Simulation summary

## (0001) surface of β-Si3N4 bearing 6.0 NH2 and 6.0 NH per square nanometer, band of the bend of NH bonded to two Si (the lower in wavenumber of 2 such; one mode per cell) at the reacting site before the step N-H* + SiMe2(NMe2)2 → N-SiMe(NMe2)2* + CH4, cell covering 1.5 square nanometres
PBEsol results
remark: not checked against measurements; less sure, as it couples to atoms that were held
integrated IR absorption intensity per cell, polarised along the surface normal: 15 km/mol

## alpha-quartz silica in P3_221, H_i–C_O, lowest-energy structure taken separately for each charge
HSE06 results
remark: not checked against measurements
(+/0) donor level above the valence band: 1.56 eV
pressure coefficient of the (+1/0) transition level relative to the valence band maximum: 38 meV/GPa
shift per unit pressure of the (+1/0) trap depth measured from the conduction band edge, E_C − E_T: 67 meV/GPa

## amorphous InGaZnO4 (a-InGaZnO4), O atom (bonded to 2 In and 1 Ga; 3.82 Å from the defect) at interstitial H (charge -1; as H on metal; nearest metals In at 1.8 Å, In at 1.8 Å, Ga at 2.7 Å, Ga at 3.1 Å and In at 3.2 Å)
r2SCAN results
remark: not checked against measurements; a learned potential made the glass; usually not the lowest form at this charge; without the cell's charged background, about 0.2 eV higher per unit of positive charge; with the core hole its sign may differ
O 1s binding energy shift without final-state effects, relative to the O average in the defect-free film: -0.61 eV
initial-state chemical shift of the O 1s XPS binding energy from the same atom's defect-free value: 0.04 eV

## gas-phase electron-impact dissociative ionization e + HfCl3(NSi2H6) → HfCl3⁺ + NSi2H6 + 2e
ωB97M-V//ωB97X-D3(BJ) results
remark: not checked against measurements
minimum energy thermochemically required for the reaction at 0 K: 12.79 eV

## gas-phase dissociative ionization e⁻ + SeMeCl → SeCl⁺ + CH3 + 2 e⁻
r2SCAN-D4//ωB97X-D3(BJ) results
remark: not checked against measurements
minimum energy thermochemically required for the reaction at 0 K: 11.65 eV

## initially bare cubic TaN(100), after adsorbing 2.6 F per nm², 0.77 nm² cell
r2SCAN+rVV10 results
remark: the starting surface has a lower form
work function Φ: 4.39 eV
work function shift with respect to the unmodified surface: 1.27 eV

## amorphous indium gallium zinc oxide with an atomic ratio of In:Ga:Zn = 1:3:2, H atom (neighbours In at 1.80 Å (which has 4 O), Zn at 2.19 Å (4 O); nearest O at 2.56 and 2.62 Å) at interstitial H (charge -1; as H on metal; nearest metals In at 1.8 Å, Zn at 2.2 Å, Zn at 2.9 Å, Zn at 2.9 Å and Ga at 3.1 Å)
HSE06 on r2SCAN geometries results
remark: such values missed their lab check, which had only other elements; a learned potential made the glass; usually not the lowest form at this charge; includes a lasting rearrangement of the glass
²H NMR quadrupolar coupling parameter C_Q: 0.057 MHz
quadrupolar asymmetry: 0.04

## aqueous [SnF(OH)4(H2O)]⁻, octahedral, singlet
ωB97M-V/SMD//B3LYP-D4 with no outer waters results
WBI(Sn–F): 0.42
smallest Sn–O(hydroxide) Wiberg bond index (WBI): 0.55
highest Wiberg bond index (WBI) between Sn and a hydroxide ligand: 0.58
Sn–O(water) Wiberg bond order: 0.22

## CH3I adsorbed on CoSi2(110) exposing both Co and Si atoms
r2SCAN+rVV10//rev-vdW-DF2 results
remark: the same calculation in rev-vdW-DF2 missed its lab check
adsorption energy E_ads (negative = bound): -0.89 eV
E_form (ref. CH4(g), HI(g), H2(g)): -0.16 eV

## the transition state of the gas-phase ligand exchange SiBr4 + AlH(CH3)2 → SiHBr3 + Al(CH3)2Br, singlet path, step 2 of 2
ωB97X-D3(BJ) results
magnitude of the imaginary vibrational frequency: 61 cm^-1
silicon–aluminum interatomic distance for the additional bond joining the reactants: 2.95 Å
Mayer bond order (MBO) of the additional Si–Al bond linking the reactants: 0.15
Hirshfeld charge of the first reactant fragment: -0.06 e

## a-InGaO (In:Ga = 1:2), O atom (bonded to 2 In and 1 Ga; 3.16 Å from the defect) at an O vacancy holding one H (charge +1; as H on metal; the missing O was bonded to 2 In and 1 Ga; nearest metals Ga at 1.9 Å, In at 2.2 Å, In at 2.4 Å, Ga at 3.0 Å and Ga at 3.4 Å)
HSE06 on r2SCAN geometries results
remark: such values missed their lab check; a learned potential made the glass; the sign means little, as η is near 1
¹⁷O C_Q: 5.77 MHz

## one added water molecule (whole or as two hydroxyls) in amorphous In-Ga-Zn oxide (In:Ga:Zn = 2:3:1), at a site beside a void where it rests at charge 0 as two hydroxyls, with O bonded to Ga at 1.85 Å, Ga at 2.09 Å, and O bonded to Ga at 1.91 Å, Zn at 2.09 Å, Fermi level at the conduction band minimum, against water vapour
r2SCAN results
remark: a learned potential made the glass; not checked against measurements, and a related check on crystals missed; without dispersion; one site in one model
E^f (q = 0): -0.91 eV